Simulation summary

GGA-PBEsol run on orthorhombic Li2SiS3 (Cmc21), at 2 GPa (remark: without LO-TO splitting) finished: highest Γ-point phonon frequency = 596 cm⁻¹